First-principles data

| Crystal | Symmetry | Method | Net moment [μB per atom] |
|---|---|---|---|
| MnP-type zirconium monotelluride | - | r2SCAN+rVV10 | 0.0 |
| Hf6Cu7Zn16 | Fm-3m | r2SCAN+rVV10 | 0.0 |
| LaMnO(AsO4) | P-1, No. 2 | r²SCAN | 0.0 |
| potassium copper antimonide (KCu3Sb2) | C2/m, No. 12 | r²SCAN | 0.0 |